First-principles data

[r2SCAN+rVV10] In2AsP (space group No. 122): mean phonon frequency (In) = 121 cm-1, mean phonon frequency (As) = 176 cm-1, mean phonon frequency (P) = 289 cm-1
[r2SCAN] CaRh2B2 (space group No. 70), evaluated at temperature T = 600 K (remark: metallic, and in good metals electrons carry most of the heat; by r2SCAN, their part is 19 W/(m K) at 300 K; the lattice part leaves out scattering by electrons, so may be too high): lattice thermal conductivity (a) = 6.3 W/(m K), lattice thermal conductivity (b) = 7.0 W/(m K), lattice thermal conductivity (c) = 6.4 W/(m K)
[r2SCAN+U] LiCrSi2O6 (space group C2/c): calculated band gap = 3.71 eV
[HSE06+SOC] LaCuOTe (space group No. 129), conduction-band electrons: Seebeck coefficient at 600 K (doping 1e+18 per cm³) = -588 μV/K, Seebeck coefficient at 600 K (doping 1e+19 per cm³) = -396 μV/K, Seebeck coefficient at 600 K (doping 1e+20 per cm³) = -242 μV/K, Seebeck coefficient at 600 K (doping 1e+21 per cm³) = -126 μV/K
[r2SCAN] Na2ZnB6O11 (space group C2/c): strongest infrared line = 1002 cm-1, strongest infrared line's intensity = 1675 km/mol, total infrared intensity = 15418 km/mol, highest polar longitudinal frequency = 1545 cm-1
[r2SCAN+U] Mg2Ni3O8 (space group C2/m), at 300 K: median free path (heat carriers) = 68 nm, median speed (heat carriers) = 4.6 km/s, median lifetime (heat carriers) = 13 ps
[HSE06+SOC] Sb3AsTe6 (space group No. 11): undoped Seebeck coefficient (300 K) = -308 μV/K, undoped Seebeck coefficient (600 K) = -183 μV/K, undoped Seebeck coefficient (900 K) = -136 μV/K
[r2SCAN] ErCu2Ge2 (space group No. 139): highest phonon frequency = 286 cm-1, mean phonon frequency = 151 cm-1, Debye temperature of the mean phonon frequency = 290 K, widest phonon gap = 37 cm-1, zero point energy = 28.1 meV/atom, isochoric specific heat at 298 K = 0.269 J/(g K)